Electrons in Bi2O(SO4)2 (space group P-1) was studied in HSE06, where its peak thermoelectric power factor per relaxation time at room temperature equals 3.8 ×10¹⁰ W/(m K² s), its peak thermoelectric power factor per relaxation time at 600 K equals 5.0 ×10¹⁰ W/(m K² s) and its peak thermoelectric power factor per relaxation time at 900 K equals 5.6 ×10¹⁰ W/(m K² s).